DFT results

| crystal | case | functional | remark | result |
|---|---|---|---|---|
| bare TiN(100) slab | (ethylcyclopentadienyl)(pyrrolyl)ruthenium adsorbed on a full inhibitor layer of bis(dimethylamino)dimethylsilane (bound by SiMe2(NMe2)2 → SiC4H12N* + C2H6N*; 1.1 per nm²), supercell area of 1.78 nm² | transition-state theory on r2SCAN+rVV10 | not checked against measurements; its electronic state is in doubt; with estimated vibrations | E_a(molecular desorption, 250 °C) in the Arrhenius rate law 0.60 eV; log10 of the frequency factor for molecular desorption in s⁻¹ at 250 °C 18.0; log10 of the first-order rate constant for molecular desorption in s⁻¹ at 150 °C 10.8; log10 of the first-order rate constant for molecular desorption in s⁻¹ at 250 °C 12.2 |
| Cu(111) (clean surface) | dicarbonyl(cyclopentadienyl)cobalt adsorbed, supercell area of 0.88 nm² | transition-state theory on r2SCAN+rVV10 | a structure isn't fully relaxed | E_a(molecular desorption, 250 °C) in the Arrhenius rate law 1.28 eV; log10 of the frequency factor for molecular desorption in s⁻¹ at 250 °C 17.7; log10 of the first-order rate constant for molecular desorption in s⁻¹ at 150 °C 2.4; log10 of the first-order rate constant for molecular desorption in s⁻¹ at 250 °C 5.4; log10 of the first-order rate constant for molecular desorption in s⁻¹ at 350 °C 7.3; log10 of the first-order rate constant for molecular desorption in s⁻¹ at 450 °C 8.7 |
| a-SiO2 (4.1 OH/nm²) bearing O-Co(C5H5)* formed by O-H* + Cp2Co → O-Co(C5H5)* + CpH | H2 adsorbed, supercell area of 1.45 nm² | transition-state theory on r2SCAN+rVV10 | not checked against measurements; one patch of a glass that a learned potential made; the precursor's own reaction is doubtful; the slab has a lower form | E_a(molecular desorption, 250 °C) in the Arrhenius rate law 0.40 eV; log10 of the frequency factor for molecular desorption in s⁻¹ at 250 °C 15.7; log10 of the first-order rate constant for molecular desorption in s⁻¹ at 150 °C 11.0; log10 of the first-order rate constant for molecular desorption in s⁻¹ at 250 °C 11.9; log10 of the first-order rate constant for molecular desorption in s⁻¹ at 350 °C 12.5; log10 of the first-order rate constant for molecular desorption in s⁻¹ at 450 °C 13.0 |
| hydroxylated (0001) face of hexagonal wurtzite ZnO with OH in bridging positions at 5.6 groups per nm² | bis(ethylcyclopentadienyl)ruthenium adsorbed, supercell area of 1.08 nm² | transition-state theory on HSE06-D3(BJ)//r2SCAN+rVV10 | not checked against measurements; the polar slab has an unscreened field | E_a(molecular desorption, 250 °C) in the Arrhenius rate law 1.07 eV; log10 of the first-order rate constant for molecular desorption in s⁻¹ at 150 °C 5.0; log10 of the first-order rate constant for molecular desorption in s⁻¹ at 250 °C 7.4; log10 of the first-order rate constant for molecular desorption in s⁻¹ at 350 °C 9.0; log10 of the first-order rate constant for molecular desorption in s⁻¹ at 450 °C 10.2 |
| bare W(110) | WOCl4 adsorbed on a full inhibitor layer of aniline (bound by aniline → C6H6N* + ½ H2; 2.7 per nm²), less one molecule per cell,, 1.48 nm² cell | transition-state theory on r2SCAN+rVV10 | not checked against measurements; with estimated vibrations | E_a(molecular desorption, 400 °C) in the Arrhenius rate law 4.93 eV; log10 of the frequency factor for molecular desorption in s⁻¹ at 400 °C 17.7; log10 of the first-order rate constant for molecular desorption in s⁻¹ at 250 °C -29.8; log10 of the first-order rate constant for molecular desorption in s⁻¹ at 400 °C -19.2; log10 of the first-order rate constant for molecular desorption in s⁻¹ at 550 °C -12.5 |
| bare Ru(0001) | bis(ethylcyclopentadienyl)ruthenium adsorbed on a full inhibitor layer of FC6H4NH2 (bound by FC6H4NH2 → C6H5NF* + ½ H2; 2.5 per nm²), less one molecule per cell,, 1.57 nm² cell | transition-state theory on optB88-vdW//r2SCAN+rVV10 | not checked against measurements; with estimated vibrations | E_a(molecular desorption, 250 °C) in the Arrhenius rate law 1.06 eV; log10 of the first-order rate constant for molecular desorption in s⁻¹ at 150 °C 5.6; log10 of the first-order rate constant for molecular desorption in s⁻¹ at 250 °C 8.0; log10 of the first-order rate constant for molecular desorption in s⁻¹ at 350 °C 9.6 |
| a-Si3N4 with 4.3 NH2/nm² and 4.3 NH/nm² | bis(ethylcyclopentadienyl)ruthenium adsorbed on a full inhibitor layer of pinacolborane (bound by HBpin + H* → BC6H12O2* + H2; 1.7 per nm²), less one molecule per cell,, supercell area of 1.16 nm² | transition-state theory on rev-vdW-DF2//r2SCAN+rVV10 | not checked against measurements; one patch of a glass that a learned potential made; the slab has a lower form; with estimated vibrations | E_a(molecular desorption, 250 °C) in the Arrhenius rate law 0.93 eV; log10 of the first-order rate constant for molecular desorption in s⁻¹ at 150 °C 7.1; log10 of the first-order rate constant for molecular desorption in s⁻¹ at 250 °C 9.2; log10 of the first-order rate constant for molecular desorption in s⁻¹ at 350 °C 10.7 |
| a-HfO2 with an OH site density of 6.7 sites/nm² | HfCl4 adsorbed on a full inhibitor layer of butyl(dimethylamino)dimethylsilane (bound by SiMe2(nBu)(NMe2) + H* → SiC6H15* + C2H7N; 2.5 per nm²), less one molecule per cell,, supercell area of 1.19 nm² | transition-state theory on ωB97M-V//r2SCAN+rVV10 | not checked against measurements; one patch of a glass that a learned potential made; with estimated vibrations | E_a(molecular desorption, 250 °C) in the Arrhenius rate law 1.77 eV; log10 of the first-order rate constant for molecular desorption in s⁻¹ at 150 °C -3.5; log10 of the first-order rate constant for molecular desorption in s⁻¹ at 250 °C 0.5; log10 of the first-order rate constant for molecular desorption in s⁻¹ at 350 °C 3.2 |
| amorphous MoO3 with 4.1 OH per nm² (a model of molybdenum's native oxide), carrying the product of O-H* + Ru(tmm)(CO)3 → O-Ru(CO)3(tmm·H)* | H2 adsorbed, supercell area of 1.46 nm² | transition-state theory on rev-vdW-DF2//r2SCAN+rVV10 | not checked against measurements; one patch of a glass that a learned potential made | E_a(molecular desorption, 250 °C) in the Arrhenius rate law 0.13 eV; log10 of the first-order rate constant for molecular desorption in s⁻¹ at 150 °C 10.9; log10 of the first-order rate constant for molecular desorption in s⁻¹ at 250 °C 11.2; log10 of the first-order rate constant for molecular desorption in s⁻¹ at 350 °C 11.4; log10 of the first-order rate constant for molecular desorption in s⁻¹ at 450 °C 11.5 |
| distorted cubic TaN(100), bare | tetrakis(dimethylamido)hafnium adsorbed on a full inhibitor layer of aniline (bound by aniline → C6H6N* + ½ H2; 3.9 per nm²), supercell area of 1.54 nm² | transition-state theory on r2SCAN+rVV10 | not checked against measurements; its electronic state is in doubt; the ideal slab's distortion is peculiar to this cell; with estimated vibrations | E_a(molecular desorption, 250 °C) in the Arrhenius rate law 0.71 eV; log10 of the frequency factor for molecular desorption in s⁻¹ at 250 °C 19.1; log10 of the first-order rate constant for molecular desorption in s⁻¹ at 150 °C 10.6; log10 of the first-order rate constant for molecular desorption in s⁻¹ at 250 °C 12.3 |
| a-Al2O3 with an OH site density of 7.2 sites/nm² | WCl5 adsorbed on a full inhibitor layer of acetylacetone (enol) (bound by Hacac + OH* → C5H7O2* + H2O; 3.6 per nm²), less one molecule per cell,, supercell area of 1.11 nm² | transition-state theory on rev-vdW-DF2//r2SCAN+rVV10 | not checked against measurements; one patch of a glass that a learned potential made; the slab has a lower form; with estimated vibrations | E_a(molecular desorption, 400 °C) in the Arrhenius rate law 0.94 eV; log10 of the first-order rate constant for molecular desorption in s⁻¹ at 250 °C 8.8; log10 of the first-order rate constant for molecular desorption in s⁻¹ at 400 °C 10.8; log10 of the first-order rate constant for molecular desorption in s⁻¹ at 550 °C 12.1 |